DFT results

r²SCAN predicts that YSc2InN4 (yttrium scandium indium nitride) (P4mm, tetragonal) has a directional harmonic mean hole mass ⟨1/m_h*⟩⁻¹ of 0.415 mₑ.

r²SCAN predicts that Ba2CdSeO6 (Fm-3m, cubic) (remark: doubtful) has a directional harmonic mean hole mass ⟨1/m_h*⟩⁻¹ of 1.490 mₑ.

TM predicts that MgZnGe2As4 (I-4, tetragonal) has a directional harmonic mean hole mass ⟨1/m_h*⟩⁻¹ of 0.132 mₑ.

r²SCAN predicts that SrC2N2Se2 (C2/c) (remark: doubtful) has a directional harmonic mean hole mass ⟨1/m_h*⟩⁻¹ of 1.851 mₑ.

r²SCAN predicts that Mg4GeSe2S3 (Cm, monoclinic) has a directional harmonic mean hole mass ⟨1/m_h*⟩⁻¹ of 0.182 mₑ, a maximum zone-centre phonon frequency ω_max of the modelled cell of 284.5 cm^-1 and a mixing energy relative to Mg4GeS5 and Mg4GeSe5 in the I4 structure of 9.657 meV/atom.

PBEsol predicts that MgBeZn4Se2Te4 (Cm, monoclinic) has a directional harmonic mean hole mass ⟨1/m_h*⟩⁻¹ of 0.276 mₑ, an arithmetic mean of the Voigt and Reuss shear moduli of 24.20 GPa, a Young's modulus E in the Hill approximation of 62.88 GPa, a maximum zone-centre phonon frequency ω_max of the modelled cell of 433.8 cm^-1, a mixing energy relative to BeZn2SeTe2 and MgZn2SeTe2 in the Imm2 structure of 2.978 meV/atom and a ν_H of 0.299.

r²SCAN predicts that Ca4NAsTe (Cmcm, orthorhombic) has a directional harmonic mean hole mass ⟨1/m_h*⟩⁻¹ of 0.337 mₑ.

TM predicts that Ti2Sn2O7 (titanium tin oxide) (C2/m, monoclinic) has a directional harmonic mean hole mass ⟨1/m_h*⟩⁻¹ of 0.372 mₑ.

HSE06 predicts that RbKCa2Sb2 (rubidium potassium calcium antimonide) (P4mm, tetragonal) (remark: doubtful) has a directional harmonic mean hole mass ⟨1/m_h*⟩⁻¹ of 2.049 mₑ.

mTASK gives Pb3CdSTe3 (R3m, rhombohedral) a directional harmonic mean hole mass ⟨1/m_h*⟩⁻¹ of 0.351 mₑ.

PBEsol gives NaLi2TlI4 (sodium lithium thallium iodide) (Cmmm, orthorhombic) a directional harmonic mean hole mass ⟨1/m_h*⟩⁻¹ of 1.088 mₑ and a maximum zone-centre phonon frequency ω_max of the modelled cell of 214.6 cm^-1.

LDA gives NaAgPtF6 (sodium silver platinum fluoride) (P312, trigonal) (remark: doubtful) a directional harmonic mean hole mass ⟨1/m_h*⟩⁻¹ of 4.395 mₑ.

PBEsol predicts that YGaN2 (yttrium gallium nitride) (R3m, rhombohedral) has a directional harmonic mean hole mass ⟨1/m_h*⟩⁻¹ of 1.752 mₑ.

LDA predicts that Hf3ZrO8 (hafnium zirconium oxide) (P1, triclinic) (remark: doubtful) has a directional harmonic mean hole mass ⟨1/m_h*⟩⁻¹ of 2.553 mₑ.

r2SCAN+rVV10 gives YCd2SbO6 (R3, rhombohedral) a directional harmonic mean hole mass ⟨1/m_h*⟩⁻¹ of 2.920 mₑ.

r²SCAN predicts that Pb5Se4Te (I4/mmm, tetragonal) has a directional harmonic mean hole mass ⟨1/m_h*⟩⁻¹ of 0.162 mₑ.